Computed values

| Formula | Symmetry | Method | ΔE_f [eV/atom] |
|---|---|---|---|
| Hf4Ta2TlPbB8 | Imm2 | r²SCAN | -0.77 |
| ordered Ba0.2Sr0.8O | R-3m, rhombohedral | r²SCAN | -2.90 |
| Au3Ti6N4 | P-31m | r²SCAN | -1.36 |
| Ni3InSbS2 | R-3m, rhombohedral | r²SCAN | -0.38 |